At the TM level, Na2MnF6 [P-31m] (spins alternating (0001) planes) shows a net magnetic moment μ of 0.00 μ_B/atom. According to MS-B86bl, Sc<sub>3</sub>PtZn<sub>2</sub> [P-3m1] has an electronic DOS in a window of about ±0.2 eV centered on the Fermi energy of 0.620 states/eV per atom. At the GGA-PBEsol level, Mn<sub>2</sub>Fe<sub>5</sub>Pt<sub>3</sub> [P2/m] (remark: doubtful) shows a cell volume per atom of 12.4 A^3/atom. According to optPBE-vdW, In<sub>2</sub>AsPS<sub>6</sub> [Pmmm] has a formation enthalpy of -0.28 eV/atom. According to HSE06 hybrid DFT, V2CrCu [P4/mmm] (remark: without LO-TO splitting) has a highest Γ-point phonon frequency of 343 1/cm. According to HSE06 hybrid DFT, V<sub>2</sub>MoSe<sub>2</sub>Te<sub>4</sub> [P3m1] has a calculated energy band gap of 0.43 eV. According to GGA-PBEsol, GaSeF [P6<sub>3</sub>mc] has a cell volume per atom of 15.8 A^3/atom. According to PBEsol+D3(BJ), C9H5N [P-1] has a calculated energy band gap of 2.90 eV. According to GGA-PBEsol, Ca<sub>2</sub>AgBiTe<sub>4</sub> [P2/m] has an isotropic aggregate V<sub>S</sub> of 1.833 km s⁻¹ and a θ<sub>D</sub> from the mean sound velocity of 196.1 K. At the HSE06 hybrid DFT level, W<sub>3</sub>Pd<sub>2</sub> [I4/mmm] shows a calculated energy band gap of 0.00 eV. According to r2SCAN meta-GGA, Pd<sub>2</sub>PtCd<sub>2</sub>O<sub>8</sub> [C2/m] has a cell volume per atom of 12.6 A^3/atom. According to PET-OMAD-S+D3(BJ) (machine-learned potential), AlInSe<sub>3</sub> [R3m] has a cell volume per atom of 23.1 A^3/atom. At the GGA-PBEsol level, Mn<sub>3</sub>Rh [P-4m2] (remark: doubtful) shows a unit cell dimension c of 3.644 Å. At the HSE06 hybrid DFT level, Ag<sub>2</sub>B [P6<sub>3</sub>/mmc] shows a wavenumber of the lowest-lying optical phonon at the Brillouin zone centre (negative if imaginary) of 55.25 1/cm. At the PET-MAD-S 1.6 (machine-learned potential) level, CdSn<sub>4</sub>S<sub>5</sub> [I4/mmm] (remark: without LO-TO splitting) shows a highest Γ-point phonon frequency of 275 1/cm. According to SCAN, C<sub>12</sub>H<sub>10</sub>Cl<sub>2</sub>HgN<sub>2</sub>O<sub>4</sub> [P-1] (ε<sub>biax</sub> = -1.5% in the (001) plane) has a calculated E<sub>g</sub>^dir of 2.729 eV. At the GGA-PBEsol level, Fe<sub>4</sub>N<sub>3</sub> [I4/mmm] (↑↓↑↓ spin stacking of (110) planes) shows a density of 7.453 g/cm3 and an average nearest-neighbor distance of 1.934 Å. At the N12 level, ReLi$_2$Se$_3$ [R$\bar{3}$c] shows an electronic DOS in a window of about ±0.4 eV centered on the Fermi energy of 0.518 states/eV per atom. At the B1WC level, GeBiTe<sub>3</sub> [R-3] shows a calculated energy band gap of 1.01 eV. At the optB88-vdW level, Mn2CuCoSe4 [P-42m] (remark: doubtful) shows a net magnetic moment μ of 0.75 μ_B/atom. According to GGA-PBEsol, Rb<sub>2</sub>CdGeO<sub>4</sub> [I-4] (remark: doubtful) has a m<sub>h</sub>* (harmonic average over directions) of 3.773 mₑ. At the r2SCAN meta-GGA level, ScHfNO<sub>2</sub> [Imma] (at p = 2.5 GPa) shows a m<sub>e</sub>* of 0.90 mₑ. At the MS-PBEl level, reidite (ZrSiO<sub>4</sub>) shows a median optical transition energy of 9.461 eV. At the TPSS level, MgLaAgSi<sub>2</sub> [I-4m2] shows a formation enthalpy of -0.48 eV/atom.